crystal & system & theory & remark & result \\
\hline
amorphous MgSiO3 & one triplet O2 molecule, at one cell's bottleneck, in a ring of 1 Mg, 4 Si and 5 O atoms, centred 1.8 Å from the nearest atom of the undisturbed glass, closest contact O to Mg 2.14 Å & r2SCAN on r2SCAN+rVV10 geometries & not checked against measurements; a learned potential made the glass; the search can miss sites where the gas takes an electron or reacts; a lower path may be missing & barrier to permeation (highest point of the easiest path through the glass, relative to the free gas) 3.08 eV; barrier to diffusion (highest point of the easiest path through the glass, relative to the lowest site) 2.89 eV \\
non-crystalline SiOₓ of composition x = 1.75 (Si$_{40}$O$_{70}$ cell) & one N2 molecule & PBE0-D3(BJ) on r2SCAN+rVV10 geometries & not checked against measurements; the glass is a bond-switching model & barrier to permeation (highest point of the easiest path through the glass, relative to the free gas, median over 5 cells) 1.08 eV; barrier to diffusion (highest point of the easiest path through the glass, relative to the lowest site, median over 5 cells) 1.40 eV \\
amorphous Hf2Si2O5N2 & one H2 molecule, at one cell's bottleneck, in a ring of 3 Hf, 4 Si, 3 N and 4 O atoms, centred 1.86 Å from the nearest atom of the undisturbed glass, closest contact H to O 2.13 Å & PBE0-D3(BJ) on r2SCAN+rVV10 geometries & not checked against measurements; a learned potential made the glass & barrier to permeation (highest point of the easiest path through the glass, relative to the free gas) 0.68 eV; barrier to diffusion (highest point of the easiest path through the glass, relative to the lowest site) 0.81 eV \\
a-La$_{2}$Si$_{2}$O$_{7}$ & one He atom, at one cell's bottleneck, in a ring of 3 La, 2 Si and 5 O atoms, centred 1.85 Å from the nearest atom of the undisturbed glass, closest contact He to O 2.20 Å & PBE0-D3(BJ) on r2SCAN+rVV10 geometries & not checked against measurements; a learned potential made the glass & barrier to permeation (highest point of the easiest path through the glass, relative to the free gas) 0.57 eV; barrier to diffusion (highest point of the easiest path through the glass, relative to the lowest site) 0.53 eV \\
a-Nb$_{2}$O$_{5}$ & one H2O molecule & PBE0-D3(BJ) on r2SCAN+rVV10 geometries & not checked against measurements; a learned potential made the glass; for the intact gas, which may also react with the glass; in some cells one of the path's saddles is unconfirmed, so the barrier may be too low, or a lower path may be missing, or what the saddle joins is unconfirmed, or the barrier is only a lower bound for its path, or the energy may include a settling of the glass & barrier to permeation (highest point of the easiest path through the glass, relative to the free gas, median over 5 cells) 0.23 eV \\
a-Y$_{2}$O$_{3}$ & one H2 molecule, at one cell's bottleneck, in a ring of 5 Y and 5 O atoms, centred 1.3 Å from the nearest atom of the undisturbed glass, closest contact H to O 1.81 Å & rev-vdW-DF2 on r2SCAN+rVV10 geometries & not checked against measurements; a learned potential made the glass; bonds of the glass change; for the intact gas, which may also react with the glass & barrier to permeation (highest point of the easiest path through the glass, relative to the free gas) 1.59 eV; barrier to diffusion (highest point of the easiest path through the glass, relative to the lowest site) 1.59 eV \\
amorphous SiO2 of low density & one NO molecule, at one cell's bottleneck, centred 3.44 Å from the nearest atom of the undisturbed glass, closest contact O to O 3.07 Å & r2SCAN+rVV10 & not checked against measurements; the glass is a bond-switching model; the search can miss sites where the gas takes an electron or reacts; what the saddle joins is unconfirmed; the top is approximate, as no saddle converged & barrier to permeation (highest point of the easiest path through the glass, relative to the free gas) -0.18 eV; barrier to diffusion (highest point of the easiest path through the glass, relative to the lowest site) 0.16 eV; zero-point correction to the barrier to permeation 0.01 eV \\
amorphous SiOCN with 11% H (modelled as Si40O40N18C10H14) & one He atom, at one cell's bottleneck, in a ring of 8 Si, 2 C, 1 N and 5 O atoms, centred 2.14 Å from the nearest atom of the undisturbed glass, closest contact He to H 2.19 Å & PBE0-D3(BJ) on r2SCAN+rVV10 geometries & not checked against measurements; the glass is a bond-switching model & barrier to permeation (highest point of the easiest path through the glass, relative to the free gas) 0.25 eV; barrier to diffusion (highest point of the easiest path through the glass, relative to the lowest site) 0.30 eV \\
a-GeSe$_{2}$ & one H2 molecule, at one cell's bottleneck, in a ring of 10 Ge and 10 Se atoms, centred 2.5 Å from the nearest atom of the undisturbed glass, closest contact H to Se 2.54 Å & PBE0-D3(BJ) on r2SCAN+rVV10 geometries & not checked against measurements; a learned potential made the glass & barrier to permeation (highest point of the easiest path through the glass, relative to the free gas) 0.12 eV; barrier to diffusion (highest point of the easiest path through the glass, relative to the lowest site) 0.27 eV \\
a-CaMgSi$_{2}$O$_{6}$ & one He atom & r2SCAN+rVV10 & not checked against measurements; a learned potential made the glass; in some cells what the saddle joins is unconfirmed, or the barrier is only a lower bound for its path & barrier to permeation (highest point of the easiest path through the glass, relative to the free gas, median over 5 cells) 0.87 eV; barrier to permeation with zero-point energy (highest point of the easiest path through the glass, relative to the free gas, median over 5 cells) 0.93 eV; barrier to diffusion (highest point of the easiest path through the glass, relative to the lowest site, median over 5 cells) 0.81 eV; barrier to diffusion with zero-point energy (highest point of the easiest path through the glass, relative to the lowest site, median over 5 cells) 0.85 eV \\
a-Sc$_{2}$O$_{3}$ & one Ne atom, closest guest–host pair Ne···Sc at 2.31 Å, in one cell's bottleneck centred 2.14 Å from the nearest atom of the glass without the guest & PBE0-D3(BJ) on r2SCAN+rVV10 geometries & not checked against measurements; a learned potential made the glass; bonds of the glass change; the gas only turns or shifts at the saddle & barrier to permeation (highest point of the easiest path through the glass, relative to the free gas) 2.70 eV; barrier to diffusion (highest point of the easiest path through the glass, relative to the lowest site) 1.40 eV \\
a-As$_{2}$Se$_{3}$ & one CH4 molecule, at one cell's bottleneck, in a ring of 6 As and 5 Se atoms, centred 2.08 Å from the nearest atom of the undisturbed glass, closest contact H to As 2.60 Å & r2SCAN+rVV10 & not checked against measurements; a learned potential made the glass; one of the path's saddles is unconfirmed, so the barrier may be too low; a lower path may be missing & barrier to permeation (highest point of the easiest path through the glass, relative to the free gas) 1.24 eV; barrier to diffusion (highest point of the easiest path through the glass, relative to the lowest site) 1.25 eV; zero-point correction to the barrier to permeation 0.09 eV \\
organosilicate glass (SiCOH) with one methyl group to each Si (modelled as Si22C22O33H66) & one Kr atom, at one cell's bottleneck, centred 1.75 Å from the nearest atom of the undisturbed glass, closest contact Kr to H 2.79 Å & rev-vdW-DF2 on r2SCAN+rVV10 geometries & not checked against measurements; the glass is a bond-switching model; the barrier is only a lower bound for its path; one of the path's saddles is unconfirmed, so the barrier may be too low & barrier to permeation (highest point of the easiest path through the glass, relative to the free gas) 0.28 eV; barrier to diffusion (highest point of the easiest path through the glass, relative to the lowest site) 0.42 eV \\
amorphous TiO2 & one N2 molecule, at one cell's bottleneck, in a ring of 5 Ti and 5 O atoms, centred 1.59 Å from the nearest atom of the undisturbed glass, closest contact N to O 2.25 Å & r2SCAN+rVV10 & not checked against measurements; a learned potential made the glass; bonds of the glass change & barrier to permeation (highest point of the easiest path through the glass, relative to the free gas) 3.20 eV; barrier to diffusion (highest point of the easiest path through the glass, relative to the lowest site) 2.88 eV; zero-point correction to the barrier to permeation 0.07 eV \\
a-TiSi$_{2}$O$_{6}$ & one Kr atom, at one cell's bottleneck, in a ring of 1 Ti, 7 Si and 8 O atoms, centred 1.77 Å from the nearest atom of the undisturbed glass, closest contact Kr to O 2.76 Å & r2SCAN on r2SCAN+rVV10 geometries & not checked against measurements; a learned potential made the glass & barrier to permeation (highest point of the easiest path through the glass, relative to the free gas) 2.08 eV; barrier to diffusion (highest point of the easiest path through the glass, relative to the lowest site) 2.12 eV \\
a-GeS$_{2}$ & one N2 molecule, closest guest–host pair N···S at 2.88 Å, in one cell's bottleneck centred 2.39 Å from the nearest atom of the glass without the guest & r2SCAN+rVV10 & not checked against measurements; a learned potential made the glass; the top is approximate, as no saddle converged & barrier to permeation (highest point of the easiest path through the glass, relative to the free gas) 0.65 eV; barrier to diffusion (highest point of the easiest path through the glass, relative to the lowest site) 0.83 eV; zero-point correction to the barrier to permeation 0.04 eV \\
a-Al$_{2}$O$_{3}$ & one triplet O2 molecule & rev-vdW-DF2 on r2SCAN+rVV10 geometries & not checked against measurements; a learned potential made the glass; the search can miss sites where the gas takes an electron or reacts; for the intact gas, which may also react with the glass; in some cells the gas reacts beyond the saddle, or the gas is partly an ion, which semilocal DFT favours, or some of the gas's spin passes to the glass, or a lower path may be missing, or what the saddle joins is unconfirmed, or the barrier is only a lower bound for its path, or the top is approximate, as no saddle converged, or the gas only turns or shifts at the saddle & barrier to permeation (highest point of the easiest path through the glass, relative to the free gas, median over 5 cells) 4.17 eV; barrier to diffusion (highest point of the easiest path through the glass, relative to the lowest site, median over 5 cells) 3.42 eV \\
a-Y$_{2}$Si$_{2}$O$_{7}$ & one Kr atom, at one cell's bottleneck, in a ring of 4 Y, 3 Si and 7 O atoms, centred 0.24 Å from the nearest atom of the undisturbed glass, closest contact Kr to O 2.57 Å & r2SCAN+rVV10 & not checked against measurements; a learned potential made the glass; bonds of the glass change; a lower path may be missing & barrier to permeation (highest point of the easiest path through the glass, relative to the free gas) 4.51 eV; barrier to diffusion (highest point of the easiest path through the glass, relative to the lowest site) 3.94 eV; zero-point correction to the barrier to permeation 0.02 eV \\
amorphous SiOₓ with x = 1.5 (modelled as Si44O66) & one N2 molecule, at one cell's bottleneck, in a ring of 6 Si and 6 O atoms, centred 2.18 Å from the nearest atom of the undisturbed glass, closest contact N to O 2.58 Å & rev-vdW-DF2 on r2SCAN+rVV10 geometries & not checked against measurements; the glass is a bond-switching model & barrier to permeation (highest point of the easiest path through the glass, relative to the free gas) 1.01 eV; barrier to diffusion (highest point of the easiest path through the glass, relative to the lowest site) 1.20 eV \\